When the reaction Mo(CO)6 → Mo(CO)5* + CO on bare a-HfO2 (1.19 nm² cell) is calculated with HSE06-D3(BJ)//r2SCAN+rVV10 (remark: r2SCAN+rVV10 missed its lab check on barriers; one patch of a glass that a learned potential made), the activation barrier (from the adsorbed state) is 0.99 eV and the transition-state energy (relative to the separated reactants) is -0.23 eV.
When the reaction Mo(CO)6 → Mo(CO)5* + CO* at a full inhibitor layer of butanal (bound by butanal → C4H7O* + ½ H2; 5.6 per nm²), less one molecule per cell, on bare TiN(100) (1.78 nm² cell, gas at 10 Pa) is calculated with transition-state theory on rev-vdW-DF2//r2SCAN+rVV10 (remark: not checked against measurements; other bonds change too; the inhibitors move aside, over an unknown barrier; the product can fall back, so it assumes a further step that takes 1 s; with estimated vibrations), the log10 of the net rate per site in s⁻¹, ignoring competing reactions (150 °C) is -25.5, the log10 of the net rate per site in s⁻¹, ignoring competing reactions (250 °C) is -23.7 and the log10 of the net rate per site in s⁻¹, ignoring competing reactions (350 °C) is -22.4.
We ran transition-state theory on HSE06-D3(BJ)//r2SCAN+rVV10 on bis(N,N'-diisopropylacetamidinato)cobalt adsorbed on a full inhibitor layer of (dimethylamino)trimethylsilane (bound by SiMe3(NMe2) + H* → SiC3H9* + C2H7N; 2.8 per nm²), less one molecule per cell, on amorphous SiO2 with 4.1 OH per nm² (1.45 nm² cell, gas at 10 Pa) (remark: not checked against measurements; one patch of a glass that a learned potential made; the slab has a lower form; with estimated vibrations) and found that its log10 of the equilibrium fractional coverage by the intact molecule, ignoring reactions (250 °C) is -8.8.
We ran rev-vdW-DF2//r2SCAN+rVV10 on the reaction C3H8ClSi* + H2O → SiMe3Cl + OH* at a full inhibitor layer of chlorotrimethylsilane (bound by SiMe3Cl → SiC3H8Cl* + ½ H2; 2.5 per nm²) on clean (0001) facet of Ru (1.57 nm² cell) (remark: r2SCAN+rVV10 missed its lab check on layers' densities and losses; a barrierless path may exist; a higher saddle may lie on the way; includes a rearrangement of the surface; other bonds change too; some of the layer's molecules broke further as it was packed) and found that its activation barrier (from the adsorbed state) is 0.42 eV.
We ran transition-state theory on HSE06-D3(BJ)//r2SCAN+rVV10 on H2 adsorbed on Si(100)-(2×1), with one H on each dimer atom, carrying the product of Mo(cht)(CO)3 → Mo(cht)(CO)2* + CO (1.18 nm² cell, gas at 10 Pa) (remark: not checked against measurements) and found that its log10 of the equilibrium fractional coverage by the intact molecule, ignoring reactions (250 °C) is -7.1.
When the reaction Ru(tmm)(CO)3 → Ru(tmm)(CO)2* + CO (Ru(tmm)(CO)3 = tricarbonyl(trimethylenemethane)ruthenium) at a full inhibitor layer of phenol (bound by phenol → C6H5O* + H*; 1.7 per nm²), less one molecule per cell, on amorphous Si3N4 with 4.3 NH2 and 4.3 NH per nm² (1.16 nm² cell, gas at 10 Pa) is calculated with transition-state theory on HSE06-D3(BJ)//r2SCAN+rVV10 (remark: not checked against measurements; its edge-sharing tetrahedra may be unusually reactive; one patch of a glass that a learned potential made; the slab has a lower form; with estimated vibrations), the Arrhenius activation energy of desorption of the gaseous product (250 °C) is 0.15 eV and the log10 of the rate constant of desorption of the gaseous product in s⁻¹ (250 °C) is 12.8.
When the reaction Ir(MeCp)(chd) → C12H14Ir* + H* (by C-H scission; Ir(MeCp)(chd) = (1,3-cyclohexadiene)(methylcyclopentadienyl)iridium) on bare Cu(111) (0.88 nm² cell, gas at 10 Pa) is calculated with transition-state theory on optB88-vdW//r2SCAN+rVV10 (remark: r2SCAN+rVV10 missed its lab check on sticking probabilities; with estimated vibrations), the Arrhenius activation energy of the reaction from the adsorbed state (250 °C) is 0.99 eV, the log10 of the rate constant of the reaction from the adsorbed state in s⁻¹ (250 °C) is 2.9, the log10 of the reverse rate constant in s⁻¹ (250 °C) is 5.8 and the log10 of the reaction probability per collision (250 °C) is -7.3.
We ran r2SCAN+rVV10 on the reaction Mo(C6H6)2 → C12H11Mo* + H* (by C-H scission, and then H2O leaves to the gas, taking the surface's OH with it) on amorphous MoO3 surface bearing 4.1 OH groups per square nanometer, a model of the native oxide on Mo metal (1.46 nm² cell) (remark: a structure isn't fully relaxed; its electronic state is in doubt; one patch of a glass that a learned potential made; other bonds change too) and found that its lower bound on the transition state's imaginary frequency is 860 cm-1 and its zero-point correction to the transition-state energy (relative to the separated reactants) is -0.08 eV.
We ran r2SCAN+rVV10 on the reaction [C6H6N]* + HfCp2Cl2 → Cl* + [C6H6N]Hf(C5H5)2Cl* (HfCp2Cl2 = dichlorobis(cyclopentadienyl)hafnium) at a full inhibitor layer of aniline (bound by aniline → C6H6N* + ½ H2; 2.7 per nm²) on clean (110) facet of W (1.48 nm² cell) (remark: not checked against measurements) and found that its reaction energy (from the separated reactants to the adsorbed products) is -0.91 eV.
We ran rev-vdW-DF2//r2SCAN+rVV10 on the reaction Mo(CO)6 → Mo(CO)5* + CO* on H-covered Co(0001) (1 ML, fcc sites) (0.84 nm² cell) (remark: r2SCAN+rVV10 missed its lab check on barriers) and found that its activation barrier (from the adsorbed state) is 1.30 eV and its transition-state energy (relative to the separated reactants) is 0.95 eV.
When bis(ethylcyclopentadienyl)ruthenium adsorbed on amorphous Al2O3 surface with 7.2 F atoms per nm² (1.11 nm² cell, gas at 10 Pa) is calculated with transition-state theory on optB88-vdW//r2SCAN+rVV10 (remark: not checked against measurements; one patch of a glass that a learned potential made; the slab has a lower form), the log10 of the equilibrium fractional coverage by the intact molecule, ignoring reactions (250 °C) is -1.1.